- ZnAl3SnN5 [I-4], (101) surface: DFT-r2SCAN (remark: may be polar) surface energy 2.40 J/m2
- GdCuHg7Zn7Se8S8(010) surface [Cm, no. 8]: DFT-r2SCAN surface energy 0.34 J/m2